Formula & Symmetry & Theory & Result \\
\hline
Y3RuRh2 & P4/mmm & r2SCAN meta-GGA & Y 4d electron count per atom (filled states) 2.0; DOS-weighted average of E − E$_{F}$ over occupied Y 4d states -2.16 eV; Ru 4d electron count per atom (filled states) 7.5; DOS-weighted average of E − E$_{F}$ over occupied Ru 4d states -1.48 eV; Rh 4d electron count per atom (filled states) 8.4; DOS-weighted average of E − E$_{F}$ over occupied Rh 4d states -2.29 eV \\
hexagonal Sc$_{6}$PdSn$_{2}$ & P$\bar{6}$2m & r2SCAN meta-GGA & Sn 5p electron count per atom (filled states) 3.4; DOS-weighted average of E − E$_{F}$ over occupied Sn 5p states -2.53 eV \\
monoclinic BiInS$_{2}$ & P2$_{1}$/m & r2SCAN+rVV10 & S 3p electron count per atom (filled states) 4.6; occupied S 3p band center relative to the valence band maximum -3.17 eV \\
tetragonal YSc$_{2}$AgC & P4/mmm & r2SCAN meta-GGA & Y 4d electron count per atom (filled states) 2.1; DOS-weighted average of E − E$_{F}$ over occupied Y 4d states -1.99 eV; Sc 3d electron count per atom (filled states) 1.7; DOS-weighted average of E − E$_{F}$ over occupied Sc 3d states -1.79 eV; Ag 4d electron count per atom (filled states) 9.7; DOS-weighted average of E − E$_{F}$ over occupied Ag 4d states -4.82 eV \\
monoclinic BaYAlSe$_{4}$ & P2$_{1}$/m & r2SCAN+rVV10 & Ba 5p electron count per atom (filled states) 6.0; occupied Ba 5p band center relative to the valence band maximum -12.96 eV; Y 4d electron count per atom (filled states) 1.7; Al 3p electron count per atom (filled states) 1.8; Se 4p electron count per atom (filled states) 4.9; occupied Se 4p band center relative to the valence band maximum -2.20 eV \\
tetragonal Co$_{4}$Ni$_{15}$Ga & P4/mmm & r2SCAN meta-GGA & Co 3d electron count per atom (filled states) 7.7; DOS-weighted average of E − E$_{F}$ over occupied Co 3d states -2.90 eV; Ni 3d electron count per atom (filled states) 8.8; DOS-weighted average of E − E$_{F}$ over occupied Ni 3d states -2.41 eV; Ga 4s electron count per atom (filled states) 1.3; DOS-weighted average of E − E$_{F}$ over occupied Ga 4s states -7.73 eV \\
triclinic In$_{4}$Sn$_{3}$O$_{12}$ & P1 & r2SCAN meta-GGA & In 5s electron count per atom (filled states) 0.6; occupied In 5s band center relative to the valence band maximum -4.64 eV; In 5p electron count per atom (filled states) 0.7; occupied In 5p band center relative to the valence band maximum -2.87 eV; Sn 5s electron count per atom (filled states) 0.7; occupied Sn 5s band center relative to the valence band maximum -6.17 eV \\
orthorhombic Ni$_{6}$GeSb & Pmm2 & r2SCAN meta-GGA & Sb 5s electron count per atom (filled states) 1.5; DOS-weighted average of E − E$_{F}$ over occupied Sb 5s states -11.37 eV; Sb 5p electron count per atom (filled states) 3.6; DOS-weighted average of E − E$_{F}$ over occupied Sb 5p states -5.49 eV \\